## diamond cubic Si (space group Fd-3m), defect pair of a hydrogen interstitial and a substitutional nitrogen impurity (H_i–N_Si), charge 0, C3v symmetry, local vibrational mode: the 3rd highest of 3, a bend or wag of H across its bond to Si, 2-fold degenerate
PBEsol at r2SCAN's lattice results
harmonic frequency calculated in the 64-atom host supercell with one k-point: 576 1/cm

## alpha-quartz SiO2 (space group P3221), Al on Si's site next to C on Si's site, charge -1, C1 symmetry, local vibrational mode: the highest of 5, mainly a stretch of O-C
HSE06 at r2SCAN's lattice results
remark: its lab check passed, but had no case like this; may lie within the host's longitudinal optical band
harm. freq.: 1301 1/cm

## (-111) facet of monoclinic HfO2 hydroxylated to 2.3 terminal and 2.3 bridging OH sites per nm², band of the bend of OH bonded to Hf (one mode per cell) at the reacting site before the step O-H* + HfCl4 → O-HfCl3* + HCl, computational cell 1.3 nm² in area
PBEsol results
remark: such values missed their lab check in r2SCAN+rVV10
harm. freq.: 686 1/cm